Computed values

α-cristobalite SiO2(101) with 4.9 single silanols per nm², reaction O-SiHMe2* + NH3 → O-SiMe2(NH2)* + H2 (co-reactant's ligand exchange; following O-H* + SiH2Me2 → O-SiHMe2* + H2; the grafted Si is bonded to one O of the surface), 1.63 nm² cell
functional: HSE06-D3(BJ)//r²SCAN+rVV10
remark: r2SCAN+rVV10 missed its lab check on barriers
intrinsic activation energy (adsorbed state to transition state): 1.45 eV
ETS relative to the separated reactants: 0.71 eV
reverse barrier height measured from the adsorbed product state: 1.63 eV

fluorinated (111)-oriented slab of bixbyite In₂O₃ with 3.4 × 10¹⁴ fluorine atoms per cm², ligand transfer F* + HBr → Br* + HF, which hands Br to a top In atom (originally bonded to 3 O and 3 F), surface unit cell of 1.78 nm²
functional: r²SCAN+rVV10
remark: this method missed its lab check on barriers; a barrierless path may exist; the reagent may bind far more strongly at the surface's O
barrier height measured from the adsorbed state: 0.40 eV